Computed values

1. monoclinic C$_{6}$H$_{18}$Cl$_{2}$N$_{6}$Pt (#14): HSE06 calculated E$_{g}$^dir 4.33 eV, calculated band gap including spin-orbit coupling 4.25 eV, calculated direct gap E$_{g}$,dir with spin-orbit coupling included 4.29 eV
2. HoNiBi (F-43m): HSE06 (remark: 4f levels left out) calculated E$_{g}$^dir 1.11 eV
3. orthorhombic FeMgF$_{4}$ (#65): GW (G0W0 from r2SCAN) calculated E$_{g}$^dir 5.81 eV, calculated band gap including spin-orbit coupling 5.81 eV, renormalisation factor Z at the valence-band maximum 0.77, QP renormalization factor Z$_{CBM}$ 0.77
4. monoclinic CrCeK$_{2}$Se$_{4}$ (#10): HSE06 calculated E$_{g}$^dir 1.60 eV
5. tetragonal HfThBa$_{2}$O$_{6}$ (#87): HSE06 calculated E$_{g}$^dir 5.98 eV, calculated band gap including spin-orbit coupling 5.41 eV, calculated direct gap E$_{g}$,dir with spin-orbit coupling included 5.72 eV
6. Mg3Ni3MnO8 (R-3m): HSE06 calculated E$_{g}$^dir 3.68 eV
7. AgZn2InS4 (I-42m): GW (G0W0 from r2SCAN) calculated E$_{g}$^dir 2.30 eV, renormalisation factor Z at the valence-band maximum 0.77, QP renormalization factor Z$_{CBM}$ 0.80, calculated band gap including spin-orbit coupling 2.29 eV, calculated direct gap E$_{g}$,dir with spin-orbit coupling included 2.29 eV [lab value: Ag0.5In0.5ZnS2 (alloy): optical gap = 1.95 eV (solid solution of ZnS and AgInS2)]
8. tetragonal CaRbBrCl$_{2}$ (#123): r2SCAN+rVV10 calculated E$_{g}$^dir 5.54 eV
9. monoclinic AgCaGe$_{2}$O$_{6}$ (#15): HSE06 calculated E$_{g}$^dir 2.05 eV
10. monoclinic RhCrBr$_{6}$ (#5): HSE06 calculated E$_{g}$^dir 2.78 eV
11. monoclinic Hf$_{3}$Sr$_{2}$S$_{8}$ (#12): HSE06 calculated E$_{g}$^dir 2.69 eV, calculated band gap including spin-orbit coupling 2.57 eV, calculated direct gap E$_{g}$,dir with spin-orbit coupling included 2.65 eV
12. cubic Pu$_{3}$SrCs$_{4}$O$_{12}$ (#229): HSE06 calculated E$_{g}$^dir 2.06 eV